CsNbBr3Cl3 (No. 160)
functional: r2SCAN+rVV10
Cs 5p orbital occupancy per atom: 6.0
DOS-weighted average of E − E_VBM over occupied Cs 5p states: -6.51 eV
Nb 4d orbital occupancy per atom: 3.5
Br 4p orbital occupancy per atom: 5.3
DOS-weighted average of E − E_VBM over occupied Br 4p states: -1.44 eV
Cl 3p orbital occupancy per atom: 5.4

Sr2Au4GaGe3 (No. 115)
functional: r2SCAN meta-GGA
Ge 4s orbital occupancy per atom: 1.7
barycentre of the filled part of the Ge 4s band referenced to the Fermi energy: -8.58 eV
Ge 4p orbital occupancy per atom: 3.2
barycentre of the filled part of the Ge 4p band referenced to the Fermi energy: -3.20 eV

Nb10Ga3Sn3 (No. 42)
functional: r2SCAN meta-GGA
Nb 4d orbital occupancy per atom: 4.3
barycentre of the filled part of the Nb 4d band referenced to the Fermi energy: -2.01 eV
Ga 4s orbital occupancy per atom: 1.0
barycentre of the filled part of the Ga 4s band referenced to the Fermi energy: -7.10 eV
Ga 4p orbital occupancy per atom: 2.3
barycentre of the filled part of the Ga 4p band referenced to the Fermi energy: -2.91 eV

KAgPaSe4 (P21/m)
functional: r2SCAN+rVV10
K 3p orbital occupancy per atom: 6.0
barycentre of the filled part of the K 3p band referenced to the Fermi energy: -14.28 eV
Ag 4d orbital occupancy per atom: 9.7
barycentre of the filled part of the Ag 4d band referenced to the Fermi energy: -4.75 eV
Pa 6d orbital occupancy per atom: 2.8
Pa 5f orbital occupancy per atom: 1.7

C2H12F4N2O2V (No. 4)
functional: r2SCAN+U+rVV10
N 2p orbital occupancy per atom: 3.9
DOS-weighted average of E − E_VBM over occupied N 2p states: -8.37 eV
H 1s orbital occupancy per atom: 0.5
DOS-weighted average of E − E_VBM over occupied H 1s states: -7.45 eV
V 3d orbital occupancy per atom: 2.9
DOS-weighted average of E − E_VBM over occupied V 3d states: -3.41 eV

ordered Ag3In0.5Al0.5 (No. 123)
functional: r2SCAN meta-GGA
Ag 4d orbital occupancy per atom: 9.8
barycentre of the filled part of the Ag 4d band referenced to the Fermi energy: -5.20 eV
In 5s orbital occupancy per atom: 1.4
barycentre of the filled part of the In 5s band referenced to the Fermi energy: -6.02 eV
In 5p orbital occupancy per atom: 2.6
barycentre of the filled part of the In 5p band referenced to the Fermi energy: -3.39 eV

La2NiAg2 (No. 12)
functional: r2SCAN meta-GGA
La 5d orbital occupancy per atom: 2.3
barycentre of the filled part of the La 5d band referenced to the Fermi energy: -1.91 eV
La 4f orbital occupancy per atom: 0.2
barycentre of the filled part of the La 4f band referenced to the Fermi energy: -1.79 eV
Ni 3d orbital occupancy per atom: 8.9
barycentre of the filled part of the Ni 3d band referenced to the Fermi energy: -1.71 eV

Sr2Rh2Al3 (No. 12)
functional: r2SCAN meta-GGA
Rh 4d orbital occupancy per atom: 8.7
barycentre of the filled part of the Rh 4d band referenced to the Fermi energy: -2.47 eV
Al 3p orbital occupancy per atom: 2.3
barycentre of the filled part of the Al 3p band referenced to the Fermi energy: -2.72 eV